Simulation summary

Formula; Symmetry; Case; Method; QTAIM charge of the P atom with the defect in the -2 charge state [e]
YAG (Y3Al5O12); Ia-3d; P on Y's site; r²SCAN; 0.65